Calculated properties

Compound & Symmetry & Case & Method & Remark & Result \\
\hline
copper (Cu) & Fm$\bar{3}$m & pair of substitutional Ti and S atoms on the Cu sublattice, 108-site cell, d$_{pair}$ = 2.40 Å, site-to-site distance 2.53 Å, 4 host neighbors in common & RPBE on rescaled r2SCAN geometries & the same calculation in r2SCAN missed its lab check on indium's pairs in Cu and Ag & E$_{bind}$ (> 0 attractive, < 0 repulsive) 0.366 eV \\
amorphous oxide of In and Ga in the atomic ratio 1:1 & - & O atom (bonded to 2 In and 1 Ga; to 2 In and 2 Ga without the defect; 1.82 Å from the defect) at an O vacancy holding one H (charge +1; as H on metal; the missing O was bonded to 2 In and 2 Ga; nearest metals In at 2.2 Å, Ga at 2.4 Å, Ga at 2.4 Å, In at 2.8 Å and Ga at 3.4 Å) & HSE06 on r2SCAN geometries & such values missed their lab check; a learned potential made the glass & oxygen-17 quadrupolar coupling C_Q 5.83 MHz \\
gas-phase dissociative attachment (e + CH$_{2}$FCH$_{2}$ → CH$_{2}$⁻ + CH$_{2}$F) & - & parent molecule: 2-fluoroethyl radical & CCSD(T)//ωB97X-D3(BJ) & not checked against measurements & 0 K thermochemical limit for the reaction 3.62 eV \\
a-Al$_{2}$O$_{3}$ with a surface OH coverage of 7.2 per nm² & - & hexafluoroacetylacetone (enol) adsorbed, A = 1.11 nm², P = 10 Pa & transition-state theory on optB88-vdW//r2SCAN+rVV10 & not checked against measurements; one patch of a glass that a learned potential made; the slab has a lower form & log10(θ) at adsorption-desorption equilibrium for the intact molecule, 250 °C, reactions ignored -1.8 \\
otherwise H-covered Si(001)-(2×1) with an in-plane strain of −1.5% & - & reaction Cl* + H* → HCl(g) (recombinative desorption; both atoms leave one Si atom) with both atoms from the first of two neighbouring top atoms that aren't dimerised (SiH-Cl and SiH-H), 2.29 nm² supercell & ωB97M-V//r2SCAN+rVV10 & not checked against measurements & reaction energy with products at infinite separation 2.52 eV; E$_{rxn}$, adsorbed final state, no desorption 2.30 eV; E$_{des}$ (product) 0.22 eV \\
Si dangling bond back-bonded to two Si atoms and one O atom near the interface of the HfO$_{2}$/nitrided SiO$_{2}$/Si(001) stack & - & 0.4 Å into the Si from interface 1, the upper (001) face of Si against SiO2, total charge 0, reaction: Si• + H2 → Si-H + H & r2SCAN + transition-state theory with a kT/h prefactor & one path at one site in one model; the released atom ends up bonded, not free; the same calculation in HSE06 missed its lab check & base-10 logarithm of the zero-point-corrected forward rate in s⁻¹ at 125 °C 3.9; base-10 logarithm of the zero-point-corrected forward rate in s⁻¹ at 400 °C 7.8 \\
gas-phase reaction H2O + SiF(OSiH3)3 → HF + Si(OH)(OSiH3)3 & - & second reactant: a molecular model of a fluoride; surface modeled: silica & PBE0-D3(BJ)//ωB97X-D3(BJ) & not checked against measurements & ΔH‡ (298 K, singlet path, vs. separated reactants) 99.6 kJ/mol \\
neon–barium neutral-atom pair in isolation & - & lowest electronic state found, relative to the separated-atom limit & scalar-relativistic ωB97M-V & not checked against measurements & E$_{int}$ at R = 0.6 Å 623.9 eV; E$_{int}$ at R = 0.7 Å 385.7 eV; E$_{int}$ at R = 0.8 Å 236.8 eV; E$_{int}$ at R = 0.9 Å 146.5 eV; E$_{int}$ at R = 1 Å 93.12 eV; E$_{int}$ at R = 1.1 Å 61.27 eV \\